Computed values

Compound  Space group  Case  Method  Surface formation energy [J m⁻²]
monoclinic PtNi2Cu3  #8  (010) surface plane, 3.9 Å thick layer  EAM (force field)  2.2